With harmonic transition-state theory on r2SCAN+rVV10//rev-vdW-DF2, we obtain for the reaction RhCl(CO)2* → RhCl(CO)* + CO* on Rh(211) precovered with 7.5 O per nm² (1.07 nm² cell) (remark: the same calculation in rev-vdW-DF2 missed its lab check on clean surfaces' barriers; the layer rearranges into a higher form than its reference, and a lower one may exist; the barrier may be too high, as the path starts above the reactants' lowest state; the slab's lower magnetic state isn't used; may be too fast, as any rise to the separated fragments isn't counted) a log10(k1/s⁻¹), forward step, T = 200 °C of 9.2, a log10(k1/s⁻¹), forward step, T = 300 °C of 10.0 and a log10(k1/s⁻¹), forward step, T = 400 °C of 10.5.
With harmonic transition-state theory on r2SCAN+rVV10//rev-vdW-DF2, we obtain for the reaction (CH3)2NNH2* → CH3N(CH2)NH2* + H* on Ir(111) precovered with 7.8 CO per nm² (1.03 nm² cell) (remark: the same calculation in rev-vdW-DF2 missed its lab check on clean surfaces' barriers; the layer rearranges into a higher form than its reference, and a lower one may exist; may be too fast, as any rise to the separated fragments isn't counted) a log10(k1/s⁻¹), forward step, T = 200 °C of 2.6, a log10(k1/s⁻¹), forward step, T = 300 °C of 4.4 and a log10(k1/s⁻¹), forward step, T = 400 °C of 5.7.
With harmonic transition-state theory on rev-vdW-DF2, we obtain for H abstraction from adsorbed Ru(acac)2(CO)2, giving Ru(CH3C(O)CHC(CH2)O)(acac)(CO)2* and H*, on ruthenium(10-15) bearing a NH precoverage of 5.9 nm⁻² (1.69 nm² cell, acac: acetylacetonate) (remark: this method missed its lab check on clean surfaces' barriers; the search may have missed a lower arrangement of the layer; may be too fast, as any rise to the separated fragments isn't counted) a log10(k1/s⁻¹), forward step, T = 200 °C of 6.1, a log10(k1/s⁻¹), forward step, T = 300 °C of 7.2, a log10(k1/s⁻¹), forward step, T = 400 °C of 8.1 and a log10 of the reactive sticking coefficient at 300 °C, neglecting site blocking by the layer of 0.0.
Calculations on the reaction MoOCl3* → MoOCl2* + Cl* on Mo(110) precovered with 7.1 CH3 per nm² (1.12 nm² cell) with harmonic transition-state theory on RPBE//rev-vdW-DF2 (remark: the layer rearranges into a higher form than its reference, and a lower one may exist; the barrier may be too high, as the path starts above the reactants' lowest state; the saddle has no imaginary mode on a rigid slab; an earlier saddle may be higher; may be too fast, as any rise to the separated fragments isn't counted) yield a log10(k1/s⁻¹), forward step, T = 200 °C of -0.1, a log10(k1/s⁻¹), forward step, T = 300 °C of 2.2 and a log10(k1/s⁻¹), forward step, T = 400 °C of 3.7.